formula  space group  method  ε2^inter(0.5 eV)  ε2^inter(0.75 eV)  ε2^inter(1 eV)  ε2^inter(1.25 eV)  ε2^inter(1.5 eV)  ε2^inter(2 eV)
NbZrCa2N4  No. 10  r2SCAN  1.9  1.1  2.3  1.2  0.48  0.52